DFT results

- CsCl-type cesium auride in Pm-3m, -1.2% uniaxial strain along [001]: r2SCAN+D3(BJ) (remark: doubtful) m_e* 0.25 mₑ
- lithium orthotitanate in Cmcm, -1% uniaxial strain along [001]: LDA (remark: doubtful: the k-points may have missed a band edge, or a crossing of bands) m_e* 4.73 mₑ
- ordered Mg0.2Zn0.8S in R3m: LDA m_e* 0.18 mₑ
- Al3P2As in Imm2: PBEsol+D3 (remark: doubtful) m_e* 0.31 mₑ
- PbGe4Se3Te2 in R3m, -1.2% biaxial strain in the (0001) plane: r²SCAN m_e* 0.23 mₑ
- SnTiO2S2 in Cmmm: GGA-PBEsol m_e* 0.40 mₑ
- ZrPtS2Se2 in Pm: GFN1-xTB (tight binding) (remark: doubtful: it relaxed to a cell whose proportions differ from the given one's by over 8%) m_e* 0.58 mₑ
- Cd3SSeTe in Imm2: TPSS m_e* 0.08 mₑ